With r2SCAN, we obtain for Ge substituting for Ga in Li2AuGa (space group F-43m) (1 in 8) a density of states within about 0.4 eV of the Fermi level of 0.285 states/eV per atom. With PBE+D4, we obtain for arsenic-site silicon (site 2 of 2) in Ga4PAs2Sb (space group R3m, No. 160) (Si doping level: 25%) a density of states within about 0.4 eV of the Fermi level of 0.126 states/eV per atom. Calculations on antimony-site lead (4-fold site) in LaPd2Sb2 (space group P4/nmm, No. 129) (Pb doping level: 25%) with LDA yield a density of states within about 0.4 eV of the Fermi level of 0.467 states/eV per atom. With PBEsol, we obtain for Ba2IrO4 (space group I4/mmm, No. 139) a density of states within about 0.4 eV of the Fermi level of 0.428 states/eV per atom.